Calculated properties

[DFT-PBE] Pd3Pt3Ga2 (space group No. 69): mean distance from Pd to its 12 nearest neighbours = 2.780 Å
[DFT-PBEsol] PdPt2Au2Ag (space group No. 38): mean distance from Pd to its 12 nearest neighbours = 2.816 Å
[DFT-PBE] Co4PdPtNi8 (space group P2/m): mean distance from Pd to its 12 nearest neighbours = 2.624 Å, mean distance from Pt to its 12 nearest neighbours = 2.620 Å